With PW91, we obtain for rhombohedral ordered PbS0.5Se0.5 in R-3m, no. 166 ((0001) plane strained biaxially by +1.5%) an E_strained − E_unstrained of 2.830 meV/atom and an average in-plane stress (σxx + σyy)/2 (tensile > 0) of 1.077 GPa.

With SevenNet-l3i5 (machine-learned potential), we obtain for Ta3VO10 in Pm (-1.6% biaxial strain in the (001) plane) an average volume per atom of 13.5 Å3/atom.